Calculated properties

| Formula | Symmetry | Method | Result |
|---|---|---|---|
| Mg4TeSe2S | P-4m2 | r²SCAN+rVV10 | mean on-site force constant Φii of Mg 96 N/m; mean on-site force constant Φii of Te 107 N/m; mean on-site force constant Φii of Se 110 N/m; mean on-site force constant Φii of S 114 N/m |
| Sr2Cu2O5 | Pbam | DFT (r2SCAN) | mean on-site force constant Φii of Sr 115 N/m; mean on-site force constant Φii of Cu 271 N/m; mean on-site force constant Φii of O 136 N/m |
| luberoite (Pt5Se4) | - | DFT (r2SCAN) | mean on-site force constant Φii of Pt 221 N/m; mean on-site force constant Φii of Se 189 N/m |
| SrTe2 | I4/mcm | r²SCAN+rVV10 | mean on-site force constant Φii of Sr 61 N/m; mean on-site force constant Φii of Te 79 N/m |
| AgRu(PO4)2 | C2/m | DFT (r2SCAN) | mean on-site force constant Φii of Ag 106 N/m; mean on-site force constant Φii of Ru 595 N/m; mean on-site force constant Φii of P 855 N/m; mean on-site force constant Φii of O 325 N/m |
| lanthanum yttrium oxide | P21/m | DFT (r2SCAN) | mean on-site force constant Φii of La 196 N/m; mean on-site force constant Φii of Y 295 N/m; mean on-site force constant Φii of O 148 N/m |
| calcium superoxide | P2/m | r²SCAN+rVV10 | mean on-site force constant Φii of Ca 137 N/m; mean on-site force constant Φii of O 287 N/m |
| AgCuAs2O6 | C2/c | DFT (r2SCAN) | mean on-site force constant Φii of Ag 54 N/m; mean on-site force constant Φii of Cu 110 N/m; mean on-site force constant Φii of As 691 N/m; mean on-site force constant Φii of O 241 N/m |
| Ba2LaF6 | Immm | DFT (r2SCAN) | mean on-site force constant Φii of Ba 95 N/m; mean on-site force constant Φii of La 166 N/m; mean on-site force constant Φii of F 59 N/m |
| Cu2CoO3 | Pmmn | r²SCAN+U | mean on-site force constant Φii of Cu 222 N/m; mean on-site force constant Φii of Co 151 N/m; mean on-site force constant Φii of O 171 N/m |
| bcc iron | - | DFT (r2SCAN) | mean on-site force constant Φii of Fe 161 N/m |
| SrSe2 | I4/mcm | r²SCAN+rVV10 | mean on-site force constant Φii of Sr 74 N/m; mean on-site force constant Φii of Se 100 N/m |
| Sr2CuO2Br | R-3m | DFT (r2SCAN) | mean on-site force constant Φii of Sr 112 N/m; mean on-site force constant Φii of Cu 209 N/m; mean on-site force constant Φii of O 170 N/m; mean on-site force constant Φii of Br 45 N/m |
| MnScIrO6 | P-31c | r²SCAN+U | mean on-site force constant Φii of Mn 242 N/m; mean on-site force constant Φii of Sc 215 N/m; mean on-site force constant Φii of Ir 593 N/m; mean on-site force constant Φii of O 193 N/m |
| Zr2Ru3Sb2 | R3m | DFT (r2SCAN) | mean on-site force constant Φii of Zr 196 N/m; mean on-site force constant Φii of Ru 193 N/m; mean on-site force constant Φii of Sb 184 N/m |
| Ba2InO3Cl | P4/nmm | DFT (r2SCAN) | mean on-site force constant Φii of Ba 99 N/m; mean on-site force constant Φii of In 274 N/m; mean on-site force constant Φii of O 124 N/m; mean on-site force constant Φii of Cl 49 N/m |
| CsYZnSe3 | Cmcm | r²SCAN+rVV10 | mean on-site force constant Φii of Cs 29 N/m; mean on-site force constant Φii of Y 121 N/m; mean on-site force constant Φii of Zn 94 N/m; mean on-site force constant Φii of Se 100 N/m |
| Mg2ZnN2 | C2/m | DFT (r2SCAN) | mean on-site force constant Φii of Mg 173 N/m; mean on-site force constant Φii of Zn 178 N/m; mean on-site force constant Φii of N 219 N/m |
| K2CO3 | P21/c | DFT (r2SCAN) | mean on-site force constant Φii of K 46 N/m; mean on-site force constant Φii of C 866 N/m; mean on-site force constant Φii of O 359 N/m |
| PtIn8O8 | Fm-3m | DFT (r2SCAN) | mean on-site force constant Φii of Pt 258 N/m; mean on-site force constant Φii of In 205 N/m; mean on-site force constant Φii of O 173 N/m |
| Ba2GdMoO6 | C2/m | r²SCAN+U | mean on-site force constant Φii of Ba 85 N/m; mean on-site force constant Φii of Gd 244 N/m; mean on-site force constant Φii of Mo 456 N/m; mean on-site force constant Φii of O 151 N/m |
| CaNiIn2 | Cmcm | DFT (r2SCAN) | mean on-site force constant Φii of Ca 61 N/m; mean on-site force constant Φii of Ni 80 N/m; mean on-site force constant Φii of In 89 N/m |
| aluminum antimonate | I41md | DFT (r2SCAN) | mean on-site force constant Φii of Al 286 N/m; mean on-site force constant Φii of Sb 629 N/m; mean on-site force constant Φii of O 283 N/m |
| RbLuS2 | R-3m | r²SCAN+rVV10 | mean on-site force constant Φii of Rb 42 N/m; mean on-site force constant Φii of Lu 138 N/m; mean on-site force constant Φii of S 105 N/m |
| FrGeCl3 | R3m | r²SCAN+rVV10 | mean on-site force constant Φii of Fr 18 N/m; mean on-site force constant Φii of Ge 115 N/m; mean on-site force constant Φii of Cl 48 N/m |
| MnPt3Se8 | R-3m | r²SCAN+rVV10 | mean on-site force constant Φii of Mn 169 N/m; mean on-site force constant Φii of Pt 293 N/m; mean on-site force constant Φii of Se 142 N/m |
| Zn2MnTa2O8 | C2/c | r²SCAN+U | mean on-site force constant Φii of Zn 161 N/m; mean on-site force constant Φii of Mn 127 N/m; mean on-site force constant Φii of Ta 547 N/m; mean on-site force constant Φii of O 226 N/m |
| nickel disilicide | Cmce | DFT (r2SCAN) | mean on-site force constant Φii of Ni 183 N/m; mean on-site force constant Φii of Si 154 N/m |
| Cs2TiOF4 | Cmcm | DFT (r2SCAN) | mean on-site force constant Φii of Cs 35 N/m; mean on-site force constant Φii of Ti 582 N/m; mean on-site force constant Φii of O 244 N/m; mean on-site force constant Φii of F 103 N/m |
| stannite-type copper cobalt tin selenide | - | DFT (r2SCAN) | mean on-site force constant Φii of Cu 67 N/m; mean on-site force constant Φii of Co 119 N/m; mean on-site force constant Φii of Sn 162 N/m; mean on-site force constant Φii of Se 132 N/m |
| Ag3Cr(NH3)6(CN)6·2H2O | P-1 | r²SCAN+rVV10 | mean on-site force constant Φii of Ag 126 N/m; mean on-site force constant Φii of Cr 408 N/m; mean on-site force constant Φii of C 675 N/m; mean on-site force constant Φii of O 555 N/m; mean on-site force constant Φii of N 730 N/m; mean on-site force constant Φii of H 270 N/m |
| Cs2LiMnO4 | Cmc21 | r²SCAN+U | mean on-site force constant Φii of Cs 39 N/m; mean on-site force constant Φii of Li 75 N/m; mean on-site force constant Φii of Mn 680 N/m; mean on-site force constant Φii of O 205 N/m |